| Compound | System | Theory | Remark | Result |
|---|---|---|---|---|
| Rh(111): AlH(acac)* -> AlH* + acac* | acac: acetylacetonate | rev-vdW-DF2 | this method puts whole depositions too far uphill | reaction energy (each species adsorbed separately) 1.44 eV |
| otherwise H-covered Al0.25Ga0.75N(0001) | reaction Mg(C5H5)2(g) + NH2* → NH(MgC5H5)* + C5H6(g) (exchange with a surface group; the two bonds swap partners) at a surface Ga atom, H on three top atoms in four, a neighbouring Ga bears H, 1.04 nm² cell | r²SCAN+rVV10 | not checked against measurements; one random arrangement of the alloy; the surface rearranged as it relaxed | reaction energy (from the separated reactants to the separated products) 0.21 eV; reaction energy (from the separated reactants to the adsorbed products, before desorption) -0.30 eV; desorption energy of the gaseous product 0.52 eV |
| the reaction CCN* → CN* + C* on Al/Sc-terminated Al3Sc(111) | - | optB88-vdW//rev-vdW-DF2 | not checked against measurements; an adsorbed atom has sunk below the surface; the surface itself rearranges | reaction energy (each species adsorbed separately) -0.20 eV |
| Mo(NH)Cl₄* → MoCl₄* + NH* on the Mo/N-terminated β-Mo₂N(001) surface | - | optB88-vdW//rev-vdW-DF2 | this method puts whole depositions too far uphill | reaction energy (each species adsorbed separately) -0.65 eV |